Computed values

- Ge2Si [C2/m]: r²SCAN transverse speed of sound in a polycrystal 3.701 km/s, elastic Debye temperature 435.2 K